Computed values

Formula & Space group & Functional & Result \\
\hline
B2BrCl5 & Pm, no. 6 & r2SCAN+rVV10 & effective mass of holes at an angle of 2° to [101] 1.4 m0; effective mass of holes at an angle of 2° to [10−1] 5.8 m0 \\
K2Y4Cu4Se9 & C2/m & r2SCAN meta-GGA & hole mass along the b-axis 0.35 m0; hole effective mass m_h* at 8° from [001] 1.7 m0; hole effective mass at 8° from the normal to the bc plane 3.1 m0 \\
Cu3P2O8 & P-3m1, no. 164 & r2SCAN meta-GGA & in-plane (ab) hole effective mass 2.0 m0; hole effective mass along the c axis 12 m0 \\
triclinic N2H8Mo4O13 & - & r2SCAN+rVV10 & hole effective mass m_h* at 10° from [001] 15 m0; effective mass of holes at an angle of 5° to [1−10] 26 m0; effective mass of holes at an angle of 25° to [111] 49 m0 \\